Computed values

compound; case; functional; remark; log10 of the relative uptake rate on W(110) versus TiO2 at 150 °C
clean tungsten (110) versus OH-terminated amorphous TiO2 (4.1 OH/nm²); "initial uptake of tetrakis(dimethylamido)hafnium after the inhibitor trimethoxy(propyl)silane (100 Pa; a full layer wherever it stays), p_precursor = 10 Pa"; transition-state theory on rev-vdW-DF2//r2SCAN+rVV10 (no better than guessing on published processes); "this method missed its lab check on sticking probabilities; first steps on ideal surfaces, not a film's selectivity; one patch of a glass that a learned potential made; this approach missed its lab check on selectivity; uptake on TiO2 is rough"; -8.9